Calculated properties

- cubic GaAs (gallium monoarsenide) [No. 216], Mn substituting for Ga at the As core of the Lomer edge dislocation, Burgers vector 1/2⟨110⟩, line along ⟨110⟩, glide plane (001), core structure: 5/7 ring, one defect per 16.0 Å of line: r2SCAN (remark: the crystal between the cell's cores is strongly sheared) distance from Mn to its nearest atom (at the core, charge -1) 2.57 Å, Löwdin charge of Mn (at the core, charge -1) 1.10 e, Hirshfeld moment of Mn (at the core, charge -1) 4.53 μB, distance of its best site from the core's centre (charge -1) 3.2 Å, excess Voronoi volume of its best site in the clean core (charge -1) 18.9 %